AM05 gives BaIr2BAs (space group I4mm) a density of states within about 0.4 eV of the Fermi energy of 0.338 states/eV per atom.
optB86b-vdW predicts that V$_{12}$CuGe$_3$ (space group Pmmm) has a density of states within about 0.4 eV of the Fermi energy of 1.311 states/eV per atom.
hybrid DFT (HSE06) predicts that a neutral Ir vacancy (8-fold site) in RuIr2NiAl4 (space group P4mm) (32-atom cell) has a density of states within about 0.4 eV of the Fermi energy of 0.186 states/eV per atom.
hybrid DFT (HSE06) predicts that Cu2Cr3SbS8 (space group R-3m) has a density of states within about 0.4 eV of the Fermi energy of 0.118 states/eV per atom, a spin polarisation in the vicinity of the Fermi level of 18.40 % and a max. atomic spin moment m$_s$ of 2.877 μ_B.
r²SCAN+rVV10 gives Si substituting for Ga (6-fold site) in SrNiGa3 (space group I4mm) (6.67% Si) a density of states within about 0.4 eV of the Fermi energy of 0.455 states/eV per atom.
rev-vdW-DF2 predicts that Hf$_4$GaSnN$_2$ (space group P$\bar{6}$m2) has a density of states within about 0.4 eV of the Fermi energy of 0.359 states/eV per atom.
DFT (r2SCAN) gives Au substituting for Mg in MgV2O4 (space group I41/amd) (1 in 4) (remark: not the ground state) a density of states within about 0.4 eV of the Fermi energy of 0.449 states/eV per atom, a spin polarisation in the vicinity of the Fermi level of 99.94 %, a total spin moment m$_s$ of the cell of 15 μ_B and a max. atomic spin moment m$_s$ of 1.599 μ_B.
DFT (r2SCAN) predicts that Ni$_2$Si$_3$ (space group P6$_3$/mmc) has a density of states within about 0.4 eV of the Fermi energy of 0.272 states/eV per atom.
DFT (PBEsol) gives $\mathrm{B_{i}}^{0}$ in NiGeP$_3$ (space group Cc) (30-atom cell) a density of states within about 0.4 eV of the Fermi energy of 0.319 states/eV per atom.
DFT (PBEsol) gives a vanadium atom occupying a Cr lattice site (site 1 of 2) in SrCr$_4$Se$_8$ (space group R$\bar{3}$m) (1 in 8) a density of states within about 0.4 eV of the Fermi energy of 0.419 states/eV per atom, a spin polarisation in the vicinity of the Fermi level of 75.26 %, a total spin moment m$_s$ of the cell of 19.27 μ_B and a max. atomic spin moment m$_s$ of 2.685 μ_B.
HISS gives PdPtNi$_3$ (space group Pm) (remark: doubtful: the cells may be in different spin or electronic states, so their differences needn't come from the stated change) a density of states within about 0.4 eV of the Fermi energy of 0.270 states/eV per atom, a spin polarisation in the vicinity of the Fermi level of -18.82 % and a max. atomic spin moment m$_s$ of 1.382 μ_B.
DFT (r2SCAN) predicts that $\mathrm{Pb_{Sn}}$ in Sr$_2$Ni$_4$SnAs$_3$ (space group P$\bar{4}$m2) (1 in 4) has a density of states within about 0.4 eV of the Fermi energy of 0.613 states/eV per atom.
MS1 gives $\mathrm{Pt_{Pd}}$ (site 1 of 5) in NbPd$_{14}$Ag (space group P4/mmm) (1 in 28) a density of states within about 0.4 eV of the Fermi energy of 1.067 states/eV per atom.
r²SCAN+rVV10 predicts that a neutral Ga-on-Pd antisite (site 1 of 3) in La2Pd3NiGa2 (space group P3m1) (32-atom cell) has a density of states within about 0.4 eV of the Fermi energy of 0.594 states/eV per atom.
DFT (PBEsol) gives La$_2$Pd$_4$ZnAl$_3$ (space group C222) a density of states within about 0.4 eV of the Fermi energy of 0.693 states/eV per atom.
vdW-DF2 gives a neutral Au-on-Cu antisite in ZrAuCu4 (space group F-43m) (24-atom cell) a density of states within about 0.4 eV of the Fermi energy of 0.458 states/eV per atom.
DFT (PBEsol) gives $\mathrm{Hf_{Y}}$ (next to 2 C and 1 N) in Y$_8$C$_3$N (space group R$\bar{3}$m) (3.12% Hf) a density of states within about 0.4 eV of the Fermi energy of 0.817 states/eV per atom.
r²SCAN+SOC predicts that Mo substituting for Nb (3-fold site) in NbN (space group P-62m) (1 in 18) has a density of states within about 0.4 eV of the Fermi energy of 0.195 states/eV per atom.
N12 gives $\mathrm{Ru_{Rh}}$ (site 2 of 2) in Rh$_4$CuAl$_5$ (space group P4/mmm) (1 in 16) a density of states within about 0.4 eV of the Fermi energy of 0.244 states/eV per atom.
rSCAN gives MgZr$_6$Sn (space group P$\bar{6}$m2) a density of states within about 0.4 eV of the Fermi energy of 0.854 states/eV per atom.
rVV10 predicts that Nb$_5$O$_2$ (space group I4/mmm) has a density of states within about 0.4 eV of the Fermi energy of 0.649 states/eV per atom.
HISS gives $\mathrm{Va_{Pt}}^{0}$ (next to 4 Mg and 8 Pt) in MgPt$_6$Sn (space group P4/mmm) (32-atom cell) a density of states within about 0.4 eV of the Fermi energy of 0.475 states/eV per atom.
DFT (r2SCAN) gives $\mathrm{Ga_{In}}$ (site 1 of 2) in super-Cmcm indium antimonide (1 in 12) (remark: doubtful) a density of states within about 0.4 eV of the Fermi energy of 0.311 states/eV per atom.
DFT (PBEsol) gives $\mathrm{Fe_{V}}$ (next to 4 C and 2 N) in Ti$_4$V$_2$C$_3$N$_3$ (space group P4mm) (1 in 8) a density of states within about 0.4 eV of the Fermi energy of 0.441 states/eV per atom, a spin polarisation in the vicinity of the Fermi level of 3.53 %, a total spin moment m$_s$ of the cell of 2.365 μ_B and a max. atomic spin moment m$_s$ of 1.767 μ_B.
hybrid DFT (HSE06) gives S substituting for Se in Y8SiTe3Se3 (space group R-3m) (1 in 6) a density of states within about 0.4 eV of the Fermi energy of 0.359 states/eV per atom.
DFT (r2SCAN) predicts that $\mathrm{B_{i}}^{0}$ in HfZr$_3$NbN$_5$ (space group R3m) (30-atom cell) has a density of states within about 0.4 eV of the Fermi energy of 0.294 states/eV per atom.
MS0 gives Co$_2$AgAl$_4$ (space group R$\bar{3}$m) a density of states within about 0.4 eV of the Fermi energy of 0.428 states/eV per atom, a spin polarisation in the vicinity of the Fermi level of -26.70 % and a max. atomic spin moment m$_s$ of 1.028 μ_B.
DFT (r2SCAN) gives $\mathrm{Va_{Ti}}^{0}$ (site 2 of 3) in Ti$_3$Ir$_4$In (space group P4/mmm) (32-atom cell) a density of states within about 0.4 eV of the Fermi energy of 0.469 states/eV per atom.
MS1 predicts that $\mathrm{La_{Y}}$ in YCuSi (space group P6$_3$/mmc) (1 in 8) has a density of states within about 0.4 eV of the Fermi energy of 0.445 states/eV per atom.
hybrid DFT (HSE06) gives a neutral Ni vacancy (10-fold site) in Ni3Si4 (space group P-1) (35-atom cell) a density of states within about 0.4 eV of the Fermi energy of 0.258 states/eV per atom.
rMS-RPBEl gives a neutral Sn-on-In antisite in BaPt2InSn (space group P-1) (30-atom cell) a density of states within about 0.4 eV of the Fermi energy of 0.527 states/eV per atom.
DFT (r2SCAN) gives $\mathrm{Sc_{Ge}}$ in dinickel germanide (space group P6$_3$/mmc) (1 in 12) a density of states within about 0.4 eV of the Fermi energy of 0.552 states/eV per atom.